Computed values

r2SCAN gives Ga3Al10O17 (C2/m) (element: Ga) an average Ga 2p3/2 screening shift of 1.11 eV. r2SCAN predicts that Sn6Ge (#2) has a formation energy from the elements of 0.02 eV/atom. r2SCAN+rVV10 gives the (10-10) surface of GdBrCl (P63mc) a specific surface energy of 0.61 J/m2. r2SCAN predicts that the Heusler Co2VSi (331) surface has a specific surface energy of 2.63 J/m2.